| Crystal | Space group | System | Method | Minimum Br-Co distance [Å] | off-centre distance of bromine from the closest ideal cobalt site (vacated) [Å] |
|---|---|---|---|---|---|
| cubic Co | #225 | Br interstitial defect, ferromagnetic, lowest-energy site, Br coordinated by 6 Co, host Co relaxed off the lattice sites | RPBE | 2.13 | 1.04 |